Simulation summary

Ba2CN2H2 [P-3m1]
functional: HSE06 hybrid DFT
average electron effective mass: 0.95 m_0

ScHI2 [R3m]
functional: M11-L
average electron effective mass: 1.40 m_0

Li2NaTa3O9 [P-3m1]
functional: GGA-PBEsol
average electron effective mass: 0.41 m_0

C10H12N2 [P21/c], at 2 GPa
functional: r2SCAN+D3(BJ)
average electron effective mass: 1.20 m_0

C10H6S2 [P-1]
functional: r2SCAN+rVV10+SOC
average electron effective mass: 1.65 m_0

AuSb3O6 [P2/m], at 15 GPa
functional: r2SCAN meta-GGA
average electron effective mass: 1.41 m_0

C14H12Ag2F6N4S4 [P-1]
functional: DFT-LDA
average electron effective mass: 2.23 m_0

C34H54Se2 [P-1]
functional: HISS
remark: doubtful
average electron effective mass: 5.08 m_0

PtN2 [Pa-3], +1.6% biaxial strain in the (001) plane, other dimensions held
functional: r2SCAN meta-GGA
average electron effective mass: 0.48 m_0

Ba3SrGe2O8 [Amm2], +3% shear strain between [100] and [010]
functional: r2SCAN meta-GGA
average electron effective mass: 0.43 m_0

MgS (magnesium sulfide) [Cmcm]
functional: mBEEF
average electron effective mass: 0.55 m_0

B6As5Sb [Cm], +2% biaxial strain in the (001) plane, other dimensions held
functional: SCAN+rVV10
average electron effective mass: 0.29 m_0

Na2AgTlF6 [R3], -3% biaxial strain in the (11-20) plane, other dimensions held
functional: HSE06 hybrid DFT
average electron effective mass: 0.60 m_0

C6H6In2F2Se4 [P-1], at 1 GPa
functional: rVV10
average electron effective mass: 0.71 m_0

SiSn [F-43m]
functional: HSE06 hybrid DFT
remark: doubtful
average electron effective mass: 0.26 m_0

Cu2ZnSiSSe3 [P1]
functional: GGA-PBEsol
average electron effective mass: 0.12 m_0

CTe2 (carbon ditelluride) [Pbcn]
functional: rVV10
remark: doubtful
average electron effective mass: 0.60 m_0

Sn4GeS4Se6 [P3m1]
functional: r2SCAN meta-GGA
remark: doubtful: the gap is so narrow that the bands may be inverted
average electron effective mass: 0.53 m_0

Mg2Zn5O7 [Imm2], Imm2 order with 29% unlike pairs
functional: SOGGA
average electron effective mass: 0.20 m_0

K2LaYO4 [P2/m]
functional: GGA-PBEsol
remark: doubtful
average electron effective mass: 0.75 m_0

Sr3AsClBr2 [P4/mmm]
functional: TASK
average electron effective mass: 0.44 m_0

NaLiZnS2 [P3m1], -0.75% biaxial strain in the (0001) plane
functional: GGA-PBEsol
average electron effective mass: 0.21 m_0

Na3BrI2 [Imm2], on the lattice of Ag3BrI2
functional: HSE06 hybrid DFT
average electron effective mass: 0.33 m_0

Cs2LiAlH6 [Fm-3m], on the lattice of Rb2LiAlH6
functional: r2SCAN meta-GGA
average electron effective mass: 0.47 m_0